Computed values

Within r2SCAN meta-GGA, orthorhombic Ni7PtCuFe3 (Pmmm) is found to have a longitudinal sound velocity vl (polycrystalline) of 5.742 km s⁻¹, a vt (polycrystal) of 3.052 km s⁻¹ and a ΘD (elastic) of 450.9 K.
tetragonal Ni2PtCoW2 (P4mm) was studied in DFT (PBEsol), where its longitudinal sound velocity vl (polycrystalline) equals 5.122 km s⁻¹, its vt (polycrystal) equals 2.587 km s⁻¹ and its ΘD (elastic) equals 368.4 K.
VCuZn2 (P4/mmm) was studied in N12 (remark: not the ground state), where its longitudinal sound velocity vl (polycrystalline) equals 4.920 km s⁻¹, its vt (polycrystal) equals 2.671 km s⁻¹ and its ΘD (elastic) equals 375.2 K.
SrIn (Pm-3m) was studied in HSE12s, where its longitudinal sound velocity vl (polycrystalline) equals 3.261 km s⁻¹, its vt (polycrystal) equals 1.897 km s⁻¹ and its ΘD (elastic) equals 194.0 K.
Hf2CrNi (P4/mmm) was studied in r2SCAN meta-GGA, where its longitudinal sound velocity vl (polycrystalline) equals 4.290 km s⁻¹, its vt (polycrystal) equals 2.271 km s⁻¹ and its ΘD (elastic) equals 297.5 K.
Within DFT (PBEsol), FeMn2PtNi4 (Pmmm) (remark: not the ground state; doubtful: it relaxed to a cell whose proportions differ from the given one's by over 8%) is found to have a longitudinal sound velocity vl (polycrystalline) of 5.455 km s⁻¹, a vt (polycrystal) of 2.983 km s⁻¹ and a ΘD (elastic) of 439.0 K.
NbC (F-43m) was studied in HSE06 hybrid DFT, where its longitudinal sound velocity vl (polycrystalline) equals 7.318 km s⁻¹, its vt (polycrystal) equals 3.630 km s⁻¹ and its ΘD (elastic) equals 504.8 K. Measurements on NbC (Fm-3m) find a Debye temperature of 742 K (from elastic constants, per gram-atom of alloy).
Within PET-OMat-S (machine-learned potential), LiLuNiPb (F-43m) is found to have a longitudinal sound velocity vl (polycrystalline) of 3.677 km s⁻¹, a vt (polycrystal) of 2.149 km s⁻¹ and a ΘD (elastic) of 272.7 K.
Ba3SiO (Pm-3m) was studied in DFT (PBEsol), where its longitudinal sound velocity vl (polycrystalline) equals 3.998 km s⁻¹, its vt (polycrystal) equals 2.358 km s⁻¹ and its ΘD (elastic) equals 250.0 K.
tetragonal Mo2W5Nb (P4/mmm) was studied in DFT (PBEsol), where its longitudinal sound velocity vl (polycrystalline) equals 5.578 km s⁻¹, its vt (polycrystal) equals 3.052 km s⁻¹ and its ΘD (elastic) equals 404.0 K.
Within DFT (PBEsol), PuAl (P4/mmm) is found to have a longitudinal sound velocity vl (polycrystalline) of 3.287 km s⁻¹, a vt (polycrystal) of 2.055 km s⁻¹ and a ΘD (elastic) of 248.8 K.
Nb6WSi (Pm-3) was studied in SevenNet-0 (machine-learned potential), where its longitudinal sound velocity vl (polycrystalline) equals 5.492 km s⁻¹, its vt (polycrystal) equals 2.472 km s⁻¹ and its ΘD (elastic) equals 319.5 K.
Within DFT (PBEsol), Mn2SnSe4 (I-42m) is found to have a longitudinal sound velocity vl (polycrystalline) of 3.014 km s⁻¹, a vt (polycrystal) of 1.645 km s⁻¹ and a ΘD (elastic) of 186.6 K.
Within MACE-MPA-0 (machine-learned potential), cubic IrUSb (F-43m) is found to have a longitudinal sound velocity vl (polycrystalline) of 4.062 km s⁻¹, a vt (polycrystal) of 2.055 km s⁻¹ and a ΘD (elastic) of 239.8 K.
cubic barium stannate (at 2 GPa) was studied in r2SCAN meta-GGA, where its longitudinal sound velocity vl (polycrystalline) equals 6.552 km s⁻¹, its vt (polycrystal) equals 3.838 km s⁻¹ and its ΘD (elastic) equals 526.0 K. In the lab, BaSnO3 (cubic perovskite, Pm-3m) at ambient pressure shows a longitudinal speed of sound of 6150 m/s. In the lab, BaSnO3 (cubic, Pm-3m) at ambient pressure shows a transverse speed of sound of 3814 m/s (ceramic, about 95% dense, ultrasonic pulse-echo) and a Debye temperature of 497 K (single crystal, calorimetric).
Within HSE06 hybrid DFT, GaAlBP3 (Cm) is found to have a longitudinal sound velocity vl (polycrystalline) of 7.953 km s⁻¹, a vt (polycrystal) of 4.737 km s⁻¹ and a ΘD (elastic) of 605.3 K.
rock-salt zinc polonide was studied in GAM, where its longitudinal sound velocity vl (polycrystalline) equals 2.376 km s⁻¹, its vt (polycrystal) equals 1.145 km s⁻¹ and its ΘD (elastic) equals 123.3 K.
Within DFT (PBEsol), cubic cobalt monosilicide (P213) (at the lattice parameters of VSi) is found to have a longitudinal sound velocity vl (polycrystalline) of 4.122 km s⁻¹, a vt (polycrystal) of 3.057 km s⁻¹ and a ΘD (elastic) of 417.3 K. In the lab, unstrained CoSi (P213) shows a Debye temperature of 510 K (calorimetric).
cubic Sn2Cu (Fm-3m) (at the lattice parameters of IrSn2) was studied in DFT (PBEsol), where its longitudinal sound velocity vl (polycrystalline) equals 3.553 km s⁻¹, its vt (polycrystal) equals 1.282 km s⁻¹ and its ΘD (elastic) equals 156.3 K.
Within DFT (PBEsol), hexagonal titanium carbide (P63/mmc) is found to have a longitudinal sound velocity vl (polycrystalline) of 9.596 km s⁻¹, a vt (polycrystal) of 5.524 km s⁻¹ and a ΘD (elastic) of 834.1 K. Measurements on TiC (Fm-3m) find a longitudinal speed of sound of 10.03 km/s (298 K), a transverse speed of sound of 6.1 km/s (ceramic, 96% dense, pulse-echo ultrasonic) and a Debye temperature of 923 K.
Mo3Co3Ni2 (Pmm2) was studied in DFT (PBEsol), where its longitudinal sound velocity vl (polycrystalline) equals 5.929 km s⁻¹, its vt (polycrystal) equals 2.738 km s⁻¹ and its ΘD (elastic) equals 397.6 K.
Within BEEF-vdW, YPt2Ni (P4/mmm) is found to have a longitudinal sound velocity vl (polycrystalline) of 4.167 km s⁻¹, a vt (polycrystal) of 2.226 km s⁻¹ and a ΘD (elastic) of 288.5 K.
Within DFT (PBEsol), orthorhombic Ni7Co5 (Cmmm) is found to have a longitudinal sound velocity vl (polycrystalline) of 6.512 km s⁻¹, a vt (polycrystal) of 3.591 km s⁻¹ and a ΘD (elastic) of 546.1 K.
cubic ZnIr7 (Fm-3m) was studied in DFT (PBEsol), where its longitudinal sound velocity vl (polycrystalline) equals 5.305 km s⁻¹, its vt (polycrystal) equals 2.943 km s⁻¹ and its ΘD (elastic) equals 405.3 K.